Task: estimate the HISS result for an interstitial N2 molecule in amorphous Ga-Zn oxide (Ga:Zn = 1:1) (Fermi level at the conduction band minimum, against N2 gas) (remark: a learned potential made the glass; not checked against measurements; without dispersion).
Answer: standard deviation of the defect formation energy over void-adjacent sites (q = 0) 0.30 eV